According to r2SCAN+SOC, Lu2Se3 in P21/m, no. 11 has a relative total energy (R-3c phase taken as zero) of 71.87 meV/atom.

At the LDA level, TeO3 in Pnna (remark: doubtful: it includes the strain energy of another functional's geometry) shows a relative total energy (R-3c phase taken as zero) of 51.82 meV/atom.